Computed values

formula, space group, theory, result
monoclinic NaSr₂CrF₈, P2₁/c, r²SCAN+U, average Bader volume per Na atom 8.4 Å3; average Bader volume per Sr atom 16.0 Å3; average Bader volume per Cr atom 7.5 Å3; average Bader volume per F atom 14.7 Å3
Ta2WGa2, P4/mbm, r²SCAN, average Bader volume per Ta atom 15.0 Å3; average Bader volume per W atom 19.3 Å3; average Bader volume per Ga atom 15.1 Å3
monoclinic NaLiRhO₃, C2/m, r²SCAN, average Bader volume per Na atom 7.2 Å3; average Bader volume per Li atom 3.2 Å3; average Bader volume per Rh atom 11.0 Å3; average Bader volume per O atom 13.0 Å3
monoclinic K₂Na₃TlI₆, C2/m, r²SCAN+rVV10, average Bader volume per K atom 22.3 Å3; average Bader volume per Na atom 10.5 Å3; average Bader volume per Tl atom 33.6 Å3; average Bader volume per I atom 56.7 Å3
rhombohedral Y₂Pd₁₅Ag₂, R-3m, r²SCAN, average Bader volume per Y atom 15.7 Å3; average Bader volume per Pd atom 17.1 Å3; average Bader volume per Ag atom 17.0 Å3
BiNb3(PO4)6, R3, r²SCAN, average Bader volume per Bi atom 17.5 Å3; average Bader volume per Nb atom 8.9 Å3; average Bader volume per P atom 2.8 Å3; average Bader volume per O atom 16.7 Å3
MgAg6In2, P42/mnm, r²SCAN, average Bader volume per Mg atom 6.3 Å3; average Bader volume per Ag atom 19.8 Å3; average Bader volume per In atom 20.3 Å3
Dy5(BO3)2F9, C2/c, r²SCAN, average Bader volume per Dy atom 12.5 Å3; average Bader volume per B atom 1.3 Å3; average Bader volume per O atom 12.2 Å3; average Bader volume per F atom 12.4 Å3
monoclinic CrTi₂F₉, C2, r²SCAN+U, average Bader volume per Cr atom 7.5 Å3; average Bader volume per Ti atom 8.0 Å3; average Bader volume per F atom 15.5 Å3
RbCaICl2, P4/mmm, r²SCAN+rVV10, average Bader volume per Rb atom 32.7 Å3; average Bader volume per Ca atom 13.0 Å3; average Bader volume per I atom 53.4 Å3; average Bader volume per Cl atom 37.7 Å3
C12H12Cl4N2O2Pu, P-1, r²SCAN+rVV10, average Bader volume per N atom 13.3 Å3; average Bader volume per H atom 5.2 Å3; average Bader volume per Pu atom 15.6 Å3; average Bader volume per C atom 10.4 Å3; average Bader volume per O atom 16.0 Å3; average Bader volume per Cl atom 34.2 Å3
hexagonal Rb₅PdAs₂, P6₃/mmc, r²SCAN+rVV10, average Bader volume per Rb atom 32.1 Å3; average Bader volume per Pd atom 32.6 Å3; average Bader volume per As atom 50.0 Å3